When one He atom in MgAl₂O₄ with an amorphous structure is calculated with transition-state theory on r2SCAN on r2SCAN+rVV10 geometries (remark: not checked against measurements; a learned potential made the glass; uncertain by an order of magnitude or more; a real film may be far more permeable), the log10 permeability in mol/(m s Pa) at 25 °C (dilute-gas limit, median of 5 cells) is -41.5, the log10 permeability in mol/(m s Pa) at 200 °C (dilute-gas limit, median of 5 cells) is -31.2 and the log10 permeability in mol/(m s Pa) at 400 °C (dilute-gas limit, median of 5 cells) is -26.0.

When one HCl molecule in bond-switch-generated a-SiO₂ of normal density is calculated with transition-state theory on rev-vdW-DF2 on r2SCAN+rVV10 geometries (remark: not checked against measurements; the glass is a bond-switching model; may hold only below about 10^5 Pa; uncertain by an order of magnitude or more; a real film may be far more permeable; in some cells the gas only turns or shifts at the saddle, or the top is approximate, as no saddle converged), the log10 permeability in mol/(m s Pa) at 25 °C (dilute-gas limit, median of 5 cells) is -35.0.

We ran transition-state theory on r2SCAN+rVV10 on one H2O molecule in TiSi₂O₆ with an amorphous structure (at one cell's bottleneck, in a ring of 4 Ti, 6 Si and 10 O atoms, centred 2.05 Å from the nearest atom of the undisturbed glass, closest contact H to O 1.82 Å) (remark: not checked against measurements; a learned potential made the glass; a lower path may be missing; uncertain by an order of magnitude or more; a real film may be far more permeable) and found that its base-10 logarithm of the gas permeability of that cell in mol/(m·s·Pa) at 200 °C in the dilute limit is -17.2, its base-10 logarithm of the gas permeability of that cell in mol/(m·s·Pa) at 400 °C in the dilute limit is -16.8 and its base-10 logarithm of the gas permeability of that cell in mol/(m·s·Pa) at 900 °C in the dilute limit is -16.2.

When one H2 molecule in GeO₂ with an amorphous structure (at one cell's bottleneck, in a ring of 9 Ge and 9 O atoms, centred 2.29 Å from the nearest atom of the undisturbed glass, closest contact H to O 2.42 Å) is calculated with transition-state theory on r2SCAN+rVV10 (remark: not checked against measurements; a learned potential made the glass; the top is approximate, as no saddle converged; uncertain by an order of magnitude or more; a real film may be far more permeable), the base-10 logarithm of the gas permeability of that cell in mol/(m·s·Pa) at 25 °C in the dilute limit is -17.2, the base-10 logarithm of the gas permeability of that cell in mol/(m·s·Pa) at 200 °C in the dilute limit is -15.4 and the base-10 logarithm of the gas permeability of that cell in mol/(m·s·Pa) at 400 °C in the dilute limit is -14.5.

When one NH3 molecule in non-crystalline SiOₓ of composition x = 1.75 (Si₄₀O₇₀ cell) is calculated with transition-state theory on rev-vdW-DF2 on r2SCAN+rVV10 geometries (remark: not checked against measurements; the glass is a bond-switching model; uncertain by an order of magnitude or more; a real film may be far more permeable; in some cells a lower path may be missing), the log10 permeability in mol/(m s Pa) at 200 °C (dilute-gas limit, median of 5 cells) is -22.6, the log10 permeability in mol/(m s Pa) at 400 °C (dilute-gas limit, median of 5 cells) is -20.5 and the log10 permeability in mol/(m s Pa) at 900 °C (dilute-gas limit, median of 5 cells) is -18.3.

We ran transition-state theory on r2SCAN+rVV10 on one Cl2 molecule in non-crystalline SiO₂ with 1 mol of OH per 6 mol of Si (simulation cell Si₃₆O₇₅H₆) (at one cell's bottleneck, in a ring of 11 Si and 11 O atoms, centred 2.07 Å from the nearest atom of the undisturbed glass, closest contact Cl to O 2.68 Å) (remark: not checked against measurements; the glass is a bond-switching model; counted from a lower form of the glass; a lower path may be missing; uncertain by an order of magnitude or more; a real film may be far more permeable) and found that its base-10 logarithm of the gas permeability of that cell in mol/(m·s·Pa) at 200 °C in the dilute limit is -37.9 and its base-10 logarithm of the gas permeability of that cell in mol/(m·s·Pa) at 400 °C in the dilute limit is -31.4.

When one H2O molecule in GeSe₂ with an amorphous structure is calculated with transition-state theory on PBE0-D3(BJ) on r2SCAN+rVV10 geometries (remark: not checked against measurements; a learned potential made the glass; uncertain by an order of magnitude or more; a real film may be far more permeable; in some cells a lower path may be missing, or the top is approximate, as no saddle converged, or one of the path's saddles is unconfirmed, so the barrier may be too low), the log10 permeability in mol/(m s Pa) at 200 °C (dilute-gas limit, median of 5 cells) is -15.4 and the log10 permeability in mol/(m s Pa) at 400 °C (dilute-gas limit, median of 5 cells) is -15.2.